Calculated properties

La2NiPdSb2 [P-6m2]; r²SCAN; imaginary part of the interband dielectric function at 0.5 eV 1.1; imaginary part of the interband dielectric function at 0.75 eV 3.9; imaginary part of the interband dielectric function at 1 eV 28; imaginary part of the interband dielectric function at 1.25 eV 21; imaginary part of the interband dielectric function at 1.5 eV 24; imaginary part of the interband dielectric function at 2 eV 16